First-principles data

Formula; Symmetry; Method; Effective density of states at the valence band edge at 300 K [per cm³]; Energy separation to the next valence band of the same spin [eV]; ΔE to VB top of opposite spin [eV]
NiFeV4O12; C2; r²SCAN+U; 6.5e+20; 1.78; 1.38
Sr3CoRhO6; C2/c; r²SCAN+U; 2.5e+20; 0.00; 0.01
K6VBr8; Fm-3m; r²SCAN+U+rVV10; 1.7e+21; 0.00; 1.74
CrPSe3; Pnma; r²SCAN+rVV10; 2.1e+19; 0.00; 0.21